Calculated properties

When a short-circuited Ru(0001)/HfO2(111)/Ru(0001) capacitor with a polar Pca2_1 film (6 cation planes thick, hcp Ru strained to fit the film, abrupt single-domain model, polarization counted from cubic fluorite, polarized from bottom to top, with one O vacancy just under cation plane 6 from the bottom (by its place in the cubic fluorite), on a site that is fourfold in the bulk, one per 45 Å², neutral cell) is calculated with RPBE on r2SCAN+rVV10 geometries (remark: not checked against measurements; the vacancy moved to another sort of site, and these values are for that one), the uncorrected E_form per vacancy with μ set by O2 at 0 K is 3.53 eV.

We ran PBEsol on r2SCAN+rVV10 geometries on the TiN/Al0.67Sc0.33N/TiN stack in short circuit ((0001)-oriented wurtzite film, Ti-terminated (111) electrodes) (8 cation planes thick, ordered alloy with zigzag chains of the rarer cation, rock-salt TiN strained to fit the film, abrupt single-domain model, polarized from bottom to top, with one N vacancy in the layer of cation plane 3 from the bottom, one per 55 Å², neutral cell) (remark: not checked against measurements; the electrode is strained by up to 5.6%) and found that its uncorrected E_form per vacancy with μ set by N2 at 0 K is 4.39 eV.

We ran PBEsol on r2SCAN+rVV10 geometries on a wurtzite-phase AlN(0001) layer between two tungsten (110) contacts held at the same potential (8 cation planes thick, bcc W strained to fit the film, abrupt single-domain model, polarized from bottom to top, with one N vacancy in the outermost layer at the bottom interface, one per 42 Å², neutral cell) (remark: not checked against measurements) and found that its uncorrected E_form per vacancy with μ set by N2 at 0 K is 2.65 eV.

When a Pca2_1 Hf0.5Zr0.5O2(111) ferroelectric capacitor with Rh(111) electrodes under short-circuit boundary conditions (6 cation planes thick, ordered alloy, fcc Rh strained to fit the film, abrupt single-domain model, polarization counted from cubic fluorite, polarized from bottom to top, with one O vacancy just above cation plane 1 from the bottom (by its place in the cubic fluorite), on a site that is threefold in the bulk, one per 45 Å², neutral cell) is calculated with PBEsol with a finer k-mesh on r2SCAN+rVV10 geometries (remark: not checked against measurements; the vacancy moved to another sort of site, and these values are for that one), the uncorrected E_form per vacancy with μ set by O2 at 0 K is 2.80 eV.